Calculated properties

spinel CuS4V2
functional: HSEsol
theoretical energy gap: 0.00 eV
experimental value: band gap = 0 eV (spinel, a metal, no gap)

AgCd2AlS4 (silver cadmium aluminum sulfide) (Pmn21), +1% biaxial strain in the (001) plane
functional: DFT (PBE)
theoretical energy gap: 1.50 eV